DFT results

- Mo2Pd3 (I4/mmm, no. 139), (001)-oriented surface: DFT-r2SCAN work function 4.2 eV
- Mo3Se4 (R-3, no. 148), (10-11)-oriented surface: RPBE work function 5.1 eV
- Cd2OZr4 (C2/m, no. 12), (40-3)-oriented surface: DFT-r2SCAN work function 4.2 eV
- Ti4SiN2 (P63/mmc), (20-21) surface: DFT-r2SCAN work function 3.6 eV
- Tl (P63/mmc, no. 194), (10-12)-oriented surface: r²SCAN+rVV10 work function 3.7 eV; vs expt.: Tl (P63/mmc): work function 3.68 eV (photoelectric)
- Pr2NdSi2 (P4/mbm), (110) surface: DFT-r2SCAN work function 2.6 eV
- C40 Si2Ta (P6422, no. 181), (22-43)-oriented surface: DFT-r2SCAN work function 4.5 eV; vs expt.: Si2Ta (P6222): work function 4.71 eV (298 K)
- I2La2N (R-3m, no. 166), (11-23)-oriented surface: r²SCAN+rVV10 work function 3.4 eV
- CdGe2Ho2 (P4/mbm, no. 127), (211)-oriented surface: DFT-r2SCAN work function 3.8 eV
- Na2Mg5InSn2 (I4/mmm), (001) surface: DFT-r2SCAN work function 2.7 eV
- C4Zr5 (R-3m, no. 166), (0001)-oriented surface: DFT-r2SCAN work function 3.7 eV
- Ca2CuPt (P21/m, no. 11), (20-1)-oriented surface: DFT-r2SCAN work function 2.9 eV
- CaPtZn (Cmcm), (130) surface: DFT-r2SCAN work function 3.3 eV
- C54 Si2Ti, (001)-oriented surface: DFT-r2SCAN work function 3.6 eV; vs expt.: Si2Ti (Fddd): work function 4.1 eV
- NaTl-type LiCd (Fd-3m), (331) surface: DFT-r2SCAN work function 3.5 eV
- PaZr2 (Cmcm, no. 63), (041)-oriented surface: r²SCAN+rVV10 work function 3.7 eV